When rhombohedral cesium hexafluorobismuthate (space group #148) (sheared by +5.4% between the [1-100] and [0001] axes) is calculated with PBE, the minimum first-shell coordination distance d_min of Cs is 3.165 Å and the longest Cs bond length in the first coordination shell is 3.466 Å.